Task: estimate the GGA-PBEsol result for CaINSr (P-3m1, no. 164) (remark: doubtful).
Answer: mh* (harmonic average over directions) 3.941 m_e